Computed values

Crystal	Space group	System	Method	Remark	Result
α-cristobalite SiO2(101) with 4.9 single silanols per nm²	-	band of the Si-O stretch of OH bonded to Si (the lower in wavenumber of 2 such; one mode per cell) at the reacting site before the step O-Mo(NMe2)3* → O-MoH(NMe2)2* + MeN=CH2 (earlier: Mo(NMe2)4 binds at O-H and loses NMe2 as HNMe2), 1.6 nm² cell	rev-vdW-DF2	not checked against measurements	integrated IR absorption intensity per cell, polarised along the surface normal 18 km/mol
gaseous CuS	-	name: copper monosulfide	G0W0@ωB97X-D3(BJ)//ωB97X-D3(BJ)	not checked against measurements	binding energy of occupied level 1, counted from the highest, with levels of like energy grouped 8.5 eV; binding energy of occupied level 2, counted from the highest, with levels of like energy grouped 8.9 eV; binding energy of occupied level 3, counted from the highest, with levels of like energy grouped 9.4 eV; binding energy of occupied level 4, counted from the highest, with levels of like energy grouped 9.8 eV; binding energy of occupied level 5, counted from the highest, with levels of like energy grouped 11.0 eV; binding energy of occupied level 6, counted from the highest, with levels of like energy grouped 11.4 eV
Al3GaP4	P-43m	arsenic incorporated on the aluminum sublattice, ordered phase of the alloy	DD-RSH-CAM	-	no-phonon line energy for electron trapping by the defect in charge state +2 1.33 eV; Franck-Condon shift d_FC for capture of an electron by a center of charge +2 0.23 eV; mean phonon energy of the q → q − 1 electron-capture transition with q = +2 42 meV; Huang–Rhys factor (lower bound) for electron capture in the +2 charge state 5.4; classical NMP barrier (e⁻ capture, initial charge state +2) 1.35 eV; PL peak position for radiative electron capture by the +2 charge state 1.11 eV
reaction Ir(MeCp)(cod)* → Ir(cyclo[CCH2CH2CHCHCH2CH2CH])(MeCp)* + H* on Ir(211) precovered with 7.7 CO per nm²	-	1.82 nm² cell, cod: 1,5-cyclooctadiene	harmonic transition-state theory on optB88-vdW//rev-vdW-DF2	the same calculation in rev-vdW-DF2 missed its lab check on clean surfaces' barriers; may be too fast, as any rise to the separated fragments isn't counted	log10(k_f/s⁻¹) at 200 °C -2.4; log10(k_f/s⁻¹) at 300 °C -0.1; log10(k_f/s⁻¹) at 400 °C 1.5; log10 of the reactive sticking coefficient at 300 °C, neglecting site blocking by the layer -6.9
beta-Ga2O3	C2/m	Zr on Ga's site next to interstitial O, charge 0, spin 1/2, on the Ga site with 6 O at a mean 2.00 Å, about C1 symmetry, nucleus: O with 3 Ga at 1.81 to 1.97 Å, 4.41 Å from the atom with the most spin	DD-PBE0 on HSE06 geometries	this charge is never the stable one	¹⁷O Fermi contact term -13.3 MHz; ¹⁷O anisotropic hfi parameter (A∥ − a)/2 -4.14 MHz; C_Q(¹⁷O) 6.53 MHz; Voronoi spin population of the atom 0.022 electrons
gaseous CoCl(OH)	-	name: chloro(hydroxo)cobalt	binary-encounter-Bethe (BEB) theory on G0W0 levels//ωB97X-D3(BJ)	not checked against measurements	electron-impact ionization rate constant (Maxwellian EEDF, T_e = 2 eV) 1.4e-16 m³/s; electron-impact ionization rate constant (Maxwellian EEDF, T_e = 3 eV) 1.4e-15 m³/s; electron-impact ionization rate constant (Maxwellian EEDF, T_e = 5 eV) 9.9e-15 m³/s; electron-impact ionization rate constant (Maxwellian EEDF, T_e = 10 eV) 5.4e-14 m³/s
4H-SiC	P63mc	B on Si's site next to S on C's site, in its lowest form at each charge	HSE06 hybrid DFT	its two charges lie on unlike sites or axes; not checked against measurements	CTL (+1/0) referenced to the valence band edge, cell volume changed hydrostatically by -1.5% 2.984 eV; CTL (+1/0) referenced to the valence band edge, cell volume changed hydrostatically by +1.5% 2.948 eV; defect level E(+1/0) − E_v, (001) biaxial strain of -2% 2.831 eV; defect level E(+1/0) − E_v, (001) biaxial strain of +2% 2.867 eV; CTL (+1/0) from the valence band edge at -1% strain, [100] uniaxial loading, most favourable orientation 2.901 eV; CTL (+1/0) from the valence band edge at +1% strain, [100] uniaxial loading, most favourable orientation 2.932 eV
amorphous CaMgSi2O6 network	-	one H2O molecule, site of lowest insertion energy in one supercell, nearest atom of the unperturbed glass 1.84 Å from its center, tightest contact H–O 1.55 Å, thermal motion neglected	r2SCAN+rVV10	a learned potential made the glass; bonds of the glass change; for the intact gas, which may also react with the glass	highest harmonic normal-mode frequency of the gas species with the glass network fixed 2840 cm^-1; ω_harm of the guest (2nd highest mode, fixed host) 2610 cm^-1; 3rd highest harmonic frequency of the guest (host atoms fixed) 1660 cm^-1; harmonic wavenumber ν̃ of the 4th highest guest mode in a rigid glass matrix 1130 cm^-1; harmonic wavenumber ν̃ of the 5th highest guest mode in a rigid glass matrix 1020 cm^-1; harmonic wavenumber ν̃ of the 6th highest guest mode in a rigid glass matrix 850 cm^-1